{"compound": "Ba₈Pt₅", "space_group": "R-3m, #166", "method": "DFT (r2SCAN)", "density [g/cm^3]": 6.48, "energy relative to the most stable decomposition products [meV/atom]": 19, "cohesive energy (E_coh) [eV atom⁻¹]": 4.19, "N(EF) [per eV per atom]": 0.45}
{"compound": "ordered Mg₁.₅Hg₀.₅Rh", "space_group": "P4/mmm, #123", "method": "DFT (r2SCAN)", "density [g/cm^3]": 8.14, "energy relative to the most stable decomposition products [meV/atom]": 12, "cohesive energy (E_coh) [eV atom⁻¹]": 3.17, "N(EF) [per eV per atom]": 0.30}
{"compound": "In₃Te₂", "space_group": "P-3m1, #164", "method": "DFT (r2SCAN)", "density [g/cm^3]": 6.08, "energy relative to the most stable decomposition products [meV/atom]": 143, "cohesive energy (E_coh) [eV atom⁻¹]": 2.59, "N(EF) [per eV per atom]": 0.46}
{"compound": "Mg4Al3Os(HPO4)4(PO4)4·8H2O", "space_group": "P1", "method": "DFT (r2SCAN)", "density [g/cm^3]": 2.85, "energy relative to the most stable decomposition products [meV/atom]": 42, "cohesive energy (E_coh) [eV atom⁻¹]": 4.81}
{"compound": "Ca₇NaO₁₆", "space_group": "P1, #1", "method": "r²SCAN0", "density [g/cm^3]": 3.13, "energy relative to the most stable decomposition products [meV/atom]": 49}
{"compound": "Mo₃NZn₃", "space_group": "Fd-3m, #227", "method": "r²SCANh", "density [g/cm^3]": 9.34, "energy relative to the most stable decomposition products [meV/atom]": -14}
{"compound": "Mg₃₂Nb₁₅O₇₂Ta", "space_group": "P3, #143", "method": "DFT (r2SCAN)", "density [g/cm^3]": 4.51, "energy relative to the most stable decomposition products [meV/atom]": 0, "cohesive energy (E_coh) [eV atom⁻¹]": 6.04}
{"compound": "Fe₈Zn", "space_group": "I4/mmm, #139", "method": "DFT (r2SCAN)", "density [g/cm^3]": 7.92, "energy relative to the most stable decomposition products [meV/atom]": 14, "cohesive energy (E_coh) [eV atom⁻¹]": 4.30, "N(EF) [per eV per atom]": 0.60}
{"compound": "Ge₃Hf₅", "space_group": "P6₃/mcm, #193", "method": "DFT (PBEsol)", "density [g/cm^3]": 12.41, "N(EF) [per eV per atom]": 0.39}
{"compound": "AgBi₃O₃₆Ta₁₂", "space_group": "P1, #1", "method": "DFT (r2SCAN)", "density [g/cm^3]": 8.58, "cohesive energy (E_coh) [eV atom⁻¹]": 6.68}
{"compound": "lead manganese tungstate", "space_group": "Fm-3m, #225", "method": "r²SCAN+U", "density [g/cm^3]": 9.36, "energy relative to the most stable decomposition products [meV/atom]": 44}
{"compound": "1T-titanium disulphide", "method": "r²SCAN+rVV10", "density [g/cm^3]": 3.22, "energy relative to the most stable decomposition products [meV/atom]": -28, "cohesive energy (E_coh) [eV atom⁻¹]": 5.19, "expt.": "density 3.27 g/cm³ (C6), cohesive energy 326.2 kcal/mol, or 4.715 eV per atom (CdI2 type)"}
{"compound": "BaLa₅Te₈", "space_group": "I-4, #82", "method": "r²SCAN+rVV10", "density [g/cm^3]": 6.62, "energy relative to the most stable decomposition products [meV/atom]": 5, "cohesive energy (E_coh) [eV atom⁻¹]": 5.01, "N(EF) [per eV per atom]": 0.63}
{"compound": "As₂Ba", "space_group": "P2₁/m, #11", "method": "r²SCAN+rVV10", "density [g/cm^3]": 5.52, "energy relative to the most stable decomposition products [meV/atom]": 34, "cohesive energy (E_coh) [eV atom⁻¹]": 3.74, "N(EF) [per eV per atom]": 0.24}
{"compound": "gadolinium molybdate", "space_group": "P-42₁m, #113", "method": "DFT (r2SCAN)", "density [g/cm^3]": 4.47, "energy relative to the most stable decomposition products [meV/atom]": 10, "cohesive energy (E_coh) [eV atom⁻¹]": 6.16, "expt.": "Gd2Mo3O12 (phase not stated): density 4.6 g/cm³"}
{"compound": "BaBi₂Zn", "space_group": "I4/mmm, #139", "method": "DFT (PBEsol)", "density [g/cm^3]": 8.39, "energy relative to the most stable decomposition products [meV/atom]": 16, "N(EF) [per eV per atom]": 0.20, "expt.": "density 7.98 g/cm³ (SrZnBi2 type, single crystal, X-ray density, X-ray diffraction)"}
{"compound": "γ-As₂Rh₂Sr", "method": "DFT (r2SCAN)", "density [g/cm^3]": 7.38, "energy relative to the most stable decomposition products [meV/atom]": 8, "cohesive energy (E_coh) [eV atom⁻¹]": 4.57, "N(EF) [per eV per atom]": 0.60}
{"compound": "BaF₁₀Te₂", "space_group": "C2/c, #15", "method": "r²SCAN+rVV10", "density [g/cm^3]": 5.05, "energy relative to the most stable decomposition products [meV/atom]": -37, "cohesive energy (E_coh) [eV atom⁻¹]": 4.02}
{"compound": "Be₄Ti", "space_group": "I4/mmm, #139", "method": "DFT (r2SCAN)", "density [g/cm^3]": 2.81, "energy relative to the most stable decomposition products [meV/atom]": 130, "cohesive energy (E_coh) [eV atom⁻¹]": 4.08, "N(EF) [per eV per atom]": 0.36}
{"compound": "YPd6Ga4", "space_group": "P-6m2", "method": "DFT (r2SCAN)", "density [g/cm^3]": 9.38, "energy relative to the most stable decomposition products [meV/atom]": -25, "cohesive energy (E_coh) [eV atom⁻¹]": 4.43, "N(EF) [per eV per atom]": 0.50}
{"compound": "CsS₈Sn₄", "space_group": "R-3m, #166", "method": "DFT (r2SCAN)", "density [g/cm^3]": 3.40, "energy relative to the most stable decomposition products [meV/atom]": 1, "cohesive energy (E_coh) [eV atom⁻¹]": 3.52, "N(EF) [per eV per atom]": 0.24}
{"compound": "PtTiZn₂", "space_group": "Fm-3m, #225", "method": "DFT (r2SCAN)", "density [g/cm^3]": 10.81, "energy relative to the most stable decomposition products [meV/atom]": 85, "cohesive energy (E_coh) [eV atom⁻¹]": 3.85, "N(EF) [per eV per atom]": 0.56}
{"compound": "Ge5Te4Se", "space_group": "I4/mmm", "method": "r²SCAN+rVV10", "density [g/cm^3]": 6.24, "energy relative to the most stable decomposition products [meV/atom]": 70, "cohesive energy (E_coh) [eV atom⁻¹]": 3.34}
{"compound": "O₆PbSrTi₂", "space_group": "Amm2, #38", "method": "DFT (r2SCAN)", "density [g/cm^3]": 6.52, "energy relative to the most stable decomposition products [meV/atom]": 6, "cohesive energy (E_coh) [eV atom⁻¹]": 6.10}